Simulation summary

Compound; Space group; Case; Functional; CBM depth below vacuum [eV]
rhombohedral BiI3; R-3; nanosheet, 1 layer thick; PBEsol+D3(BJ); 4.0
Ga3Al2P3As2; Imm2; (100) surface, 5.9 Å film; GGA-PBEsol; 5.1